DFT results

Compound	Symmetry	Theory	Remark	Enthalpy of mixing ΔH_mix from the P4/mmm end members Fe3Zn and Fe3Cd [meV/atom]
Fe9ZnCd2	Cmmm	DFT-PBEsol	doubtful: the cell and its end members may not have kept one structure	56.07